First-principles data

Task: estimate the HSE06 on r²SCAN+rVV10 geometries result for a substrate-free HfO$_2$ film with a thickness of 6 cation layers, cut parallel to the (001) plane of the polar Pca21 crystal (polar axis c, each side gains 3 H$_2$O for every 26 Å² cell, face names follow the film's polarization when cut) (remark: not checked against measurements; the film left that phase as it relaxed, and what it became depends on the search; some molecules are loosely bound and turn easily; sensitive to the arrangement of H; the k-mesh can miss a band edge).
Answer: ionisation energy E$_I$ on the P+ side 7.12 eV, IP on the negative side of the polarization 8.41 eV, EA (positive polar face) 1.36 eV, electron affinity (negative polarization face) 2.66 eV and computed VBM–CBM gap (counting any surface states) 5.75 eV

Task: estimate the HSE06+rVV10 on r²SCAN+rVV10 geometries result for GaSe monolayer, free-standing, with one top-side Se point vacancy and one Mg atom (where the adatom comes to rest from above, 2D periodic sheet model with 63 atoms).
Answer: ε$_{HOMO}$ relative to E$_{vac}$ on the atom's side -5.06 eV and ε$_{LUMO}$ relative to E$_{vac}$ on the atom's side -3.69 eV